DFT results

When solid Ru(C9H5F3N3)2(CO)2 (C9H5F3N3 has SMILES FC(F)(F)c1cc(-c2ccccn2)[n-]n1) (crystal type: molecular, space group: Pbca, formula units per cell: 8) is calculated with rev-vdW-DF2, the mass per unit volume is 1.879 g/cc, the shortest of the three unit-cell edge lengths is 13.309 Å, the middle lattice constant is 16.880 Å and the longest cell axis length is 18.292 Å.

We ran r2SCAN+rVV10 on tetragonal (P42/nmc) ZrO2 with C on 3.12% of the anion sites and compensating vacancies on 3.12% of the O sites (stress-free, Zr32C2O60 cell) and found that its volumetric mass density is 6.043 g/cc and its effective IR-active phonon frequency is 235 1/cm.

We ran DFT-PBEsol on a random distribution of interstitial oxygen in CoSi (P2_13, #198) (c = 12.0/100 per lattice site, FM starting guess) (remark: a cell changed shape, which a film might not allow; not fully relaxed) and found that its crystallographic density Dx is 6.33 g/cc and its (V − V_perfect)/V_perfect at equal number of lattice sites (uncertainty ≥ 0.5 pp) is 12.9 %.

When tetragonal (P42/nmc) Hf0.5Zr0.5O2 with Tm on 6.25% of the cation sites and compensating vacancies on 1.56% of the O sites (stress-free, one quasi-random Hf15Zr15Tm2O63 cell) is calculated with r2SCAN+rVV10, the volumetric mass density is 8.394 g/cc and the effective IR-active phonon frequency is 202 1/cm.

We ran r2SCAN+rVV10 on t-phase ZrO2 (P42/nmc) with 6.25% Nd (cation-site basis) and 1.56% compensating O vacancies (O-site basis) (epitaxially strained to the (001) plane of the polar phase at 0% biaxial strain, in its own lowest-energy orientation, single Zr30Nd2O63 SQS) and found that its volumetric mass density is 6.080 g/cc and its effective IR-active phonon frequency is 216 1/cm.

When amorphous In-Si-Zn oxide (In:Si:Zn = 3:1:2) is calculated with DFT-r2SCAN (remark: a learned potential made the glass; this method missed its lab check), the density is 5.81 g/cm³.

When solid Co(C15H23Si2)(cod) (C15H23Si2 has SMILES C[Si](C)(C)c1cc([Si](C)(C)C)[c-]2ccccc12) (molecular solid, P21/c, 4 f.u. per primitive cell) is calculated with rev-vdW-DF2, the mass per unit volume is 1.304 g/cc and the unique-axis cell parameter is 13.464 Å.

We ran DFT-PBEsol on Ge randomly substituted for Al in CuAl2 (I4/mcm, #140) (11.9 defects per 100 lattice sites, i.e. 18% of the Al sublattice) and found that its crystallographic density Dx is 5.07 g/cc and its (V − V_perfect)/V_perfect at equal number of lattice sites (uncertainty ≥ 0.5 pp) is 0.8 %.

We ran r2SCAN+rVV10 on P42/nmc tetragonal HfO2 containing 9.38% lanthanum and 9.38% vanadium on the metal sites (fully relaxed, single Hf26La3V3O64 SQS) (remark: the tetragonal cell is distorted, and is tetragonal only on average) and found that its volumetric mass density is 9.484 g/cc and its effective IR-active phonon frequency is 235 1/cm.

When amorphous Co50Mo50 (a-Co50Mo50) (melt-quenched, collinear ferromagnetic initialisation) is calculated with DFT-PBEsol (remark: a learned potential made the glass), the density d is 10.1 g/cc.

We ran r2SCAN+rVV10 on polar orthorhombic (Pca21) Hf0.5Zr0.5O2 with Ti on 12.5% of the cation sites ((111) film at -2% biaxial strain, one quasi-random Hf14Zr14Ti4O64 cell) and found that its volumetric mass density is 8.065 g/cc and its effective IR-active phonon frequency is 310 1/cm.

We ran DFT-PBEsol on Ta randomly substituted for Al in NiAl (Pm-3m, #221) (24% of Al sites or 11.8 defects per 100 total sites, initial magnetic moments parallel) and found that its crystallographic density Dx is 8.18 g/cc and its (V − V_perfect)/V_perfect at equal number of lattice sites (uncertainty ≥ 0.5 pp) is 6.0 %.

We ran DFT-PBEsol on Sb randomly substituted for Si in NiSi (Pnma, #62) (12.0 defects per 100 lattice sites, i.e. 24% of the Si sublattice) (remark: a cell changed shape, which a film might not allow) and found that its crystallographic density Dx is 6.90 g/cc and its (V − V_perfect)/V_perfect at equal number of lattice sites (uncertainty ≥ 0.5 pp) is 11.1 %.

We ran r2SCAN+rVV10 on t-phase Hf0.75Zr0.25O2 (P42/nmc) with 6.25% Ba (cation-site basis) and 3.12% compensating O vacancies (O-site basis) (fully relaxed, single Hf23Zr7Ba2O62 SQS) (remark: the tetragonal cell is distorted, and is tetragonal only on average) and found that its volumetric mass density is 9.171 g/cc and its effective IR-active phonon frequency is 254 1/cm.

We ran r2SCAN+rVV10 on monoclinic-phase ZrO2 (P21/c) with 1.56% of anion sites occupied by N and 1.56% by Cl (Zr32O62NCl cell at its equilibrium lattice parameters) and found that its volumetric mass density is 5.835 g/cc and its effective IR-active phonon frequency is 344 1/cm.

We ran rev-vdW-DF2 on solid Yb(hmds)2(tmeda) (molecular solid, C2/c, 2 f.u. per primitive cell) and found that its mass per unit volume is 1.406 g/cc and its unique-axis cell parameter is 17.157 Å.

When solid Mg2(C10H18N2P)4 (C10H18N2P has SMILES CC(C)(C)c1n[n-]c(C(C)(C)C)p1) (molecular crystal, P21/c, Z = 2 (primitive cell), ordered model of the disordered structure) is calculated with rev-vdW-DF2, the mass per unit volume is 1.163 g/cc and the unique-axis cell parameter is 12.912 Å.

We ran DFT-PBEsol on a random distribution of interstitial oxygen in Mo3Al (Pm-3n, #223) (defect-to-lattice-site ratio 3.1:100) and found that its crystallographic density Dx is 8.71 g/cc and its (V − V_perfect)/V_perfect at equal number of lattice sites (uncertainty ≥ 0.5 pp) is 2.2 %.

We ran r2SCAN+rVV10 on wurtzite GaN with Sr on 25% of the cation sites and Si on 25% of the cation sites (stress-free, one quasi-random Ga24Sr12Si12N48 cell) and found that its volumetric mass density is 5.077 g/cc, its effective polar-mode frequency perpendicular to the c-axis is 437 1/cm and its effective polar phonon frequency along the c axis is 386 1/cm.

When solid Ta(C8H16N2)(C5Me5)(NHtBu) (C8H16N2 has SMILES C=C([N-]C(C)C)[N-]C(C)C) (molecular solid, P21/c, 4 f.u. per primitive cell) is calculated with rev-vdW-DF2, the mass per unit volume is 1.523 g/cc and the unique-axis cell parameter is 13.807 Å.

We ran r2SCAN+rVV10 on wurtzite GaN with 8.33% Be and 8.33% Hf on the cation sublattice (fully relaxed, single Ga40Be4Hf4N48 SQS) and found that its volumetric mass density is 6.445 g/cc, its effective polar-mode frequency perpendicular to the c-axis is 546 1/cm and its effective polar phonon frequency along the c axis is 503 1/cm.

When polar orthorhombic (Pca21) ZrO2 with Zn on 6.25% of the cation sites and W on 6.25% of the cation sites (fully relaxed, single Zr28Zn2W2O64 SQS) is calculated with r2SCAN+rVV10, the volumetric mass density is 6.297 g/cc and the effective IR-active phonon frequency is 295 1/cm.

When O-deficient, C-doped tetragonal Hf0.5Zr0.5O2 (P42/nmc) with 3.12% C on anion sites and 3.12% compensating vacancies on O sites (fully relaxed, single Hf16Zr16C2O60 SQS) is calculated with r2SCAN+rVV10, the volumetric mass density is 8.279 g/cc and the effective IR-active phonon frequency is 220 1/cm.

When Si-doped polar orthorhombic Hf0.25Zr0.75O2 (Pca2₁) with Si on 3.12% of cation sites (fully relaxed, single Zr24Hf7SiO64 SQS) is calculated with r2SCAN+rVV10, the volumetric mass density is 6.934 g/cc and the effective IR-active phonon frequency is 295 1/cm.

We ran DFT-PBEsol on F randomly substituted for Al in Al (Fm-3m, #225) (defect-to-lattice-site ratio 5.8:100) (remark: many defects may have changed form on relaxing) and found that its crystallographic density Dx is 2.69 g/cc and its (V − V_perfect)/V_perfect at equal number of lattice sites (uncertainty ≥ 0.5 pp) is 0.9 %.

We ran r2SCAN+rVV10 on wurtzite AlN with 25% Sr and 25% Sn on the cation sublattice (fully relaxed, single Al24Sr12Sn12N48 SQS) and found that its volumetric mass density is 4.771 g/cc.

When solid Fe(hfac)2(thf)2 (molecular crystal, space group Pna21, 8 formula units per primitive cell) is calculated with rev-vdW-DF2, the mass per unit volume is 1.795 g/cc, the shortest of the three unit-cell edge lengths is 12.581 Å, the middle lattice constant is 17.721 Å and the longest cell axis length is 20.391 Å.

We ran rev-vdW-DF2 on solid Cr(C7H5F3)(C7H5N) (C7H5F3 has SMILES FC(F)(F)c1ccccc1, C7H5N has SMILES N#Cc1ccccc1) (molecular crystal, space group P21/c, 4 formula units per primitive cell) and found that its mass per unit volume is 1.715 g/cc, its unique-axis cell parameter is 7.739 Å and its lowest Γ-point optical phonon wavenumber is 33 1/cm.

When amorphous Ni45Al30C25 (a-Ni45Al30C25) (melted and then quenched) is calculated with DFT-PBEsol (remark: some light atoms bonded to each other; not fully relaxed; a learned potential made the glass), the density d is 5.78 g/cc.

When a random distribution of interstitial oxygen in TiSi2 (Cmcm, #63) (12.1 per 100 lattice sites, begun on the site that a later DFT search found) is calculated with DFT-PBEsol, the crystallographic density Dx is 4.01 g/cc and the (V − V_perfect)/V_perfect at equal number of lattice sites (uncertainty ≥ 0.5 pp) is 8.8 %.

When solid Pb(C12H28NP2Se2)2 (C12H28NP2Se2 has SMILES CC(C)P(=[Se])(N=P([Se-])(C(C)C)C(C)C)C(C)C) (molecular solid, C2/c, 4 f.u. per primitive cell) is calculated with rev-vdW-DF2, the mass per unit volume is 1.882 g/cc and the unique-axis cell parameter is 9.401 Å.

When Cl randomly substituted for Cu in CuAl (C2/m, #12) (6.0 defects per 100 lattice sites, i.e. 12% of the Cu sublattice) is calculated with DFT-PBEsol (remark: the lattice partly rebuilt itself on relaxing), the crystallographic density Dx is 4.99 g/cc and the (V − V_perfect)/V_perfect at equal number of lattice sites (uncertainty ≥ 0.5 pp) is 6.5 %.